DFT results

We ran OFR2 on WNbMo4 (P-3m1) and found that its density of states within about 0.2 eV of the Fermi level is 0.518 states/eV per atom.

When HfNbN2 (P63/mmc) (on the lattice of HfZrN2) is calculated with optPBE-vdW (remark: doubtful), the density of states within about 0.2 eV of the Fermi level is 0.624 states/eV per atom.